First-principles data

| Formula | Symmetry | Functional | Enthalpy of formation [eV per atom] |
|---|---|---|---|
| AgMg4ScS6 | Fddd | r²SCAN | -1.57 |
| Bi2Cu3PdO7 | P2/m | r²SCAN | -0.88 |